DFT results

* Mn_Si at the (131) twin boundary in C54 TiSi2, substituting on the most compressed Si site, one solute atom per 0.73 nm², with a the shortest axis and c the longest: DFT-r2SCAN (remark: not checked against measurements) segregation energy relative to a substitutional site in bulk TiSi2 (negative = favorable segregation) -0.51 eV
* W_Ti at the coincidence-site interface between C54 TiSi2(001) and bilayer graphene, one solute atom every 0.59 nm², surface cells coinciding 1:4, rotation angle 0.1°, graphene strained -2.8%/-3.4%, a-shortest, c-longest axis setting: RPBE+D4 (remark: not checked against measurements; an idealized interface, with no sites tried inside the graphene) solute binding energy at the most stable site relative to a substitutional site in bulk TiSi2, negative if bound 0.28 eV